We ran LDA on Be-doped wurtzite ZnO with Be on 25% of cation sites ((0001) film biaxially strained by -2%, one Zn36Be12O48 SQS, P reversal in 48 f.u., lowest path found, path unconstrained) (remark: not checked against measurements) and found that its polarisation switching barrier is 57.1 meV per formula unit.